Computed values

P63/mmc WS2(0001) on F-43m GaAs(110)
functional: r2SCAN+rVV10
work of separation: 0.25 J/m²
shortest distance across: 3.43 Å
interface dipole: 0.06 eV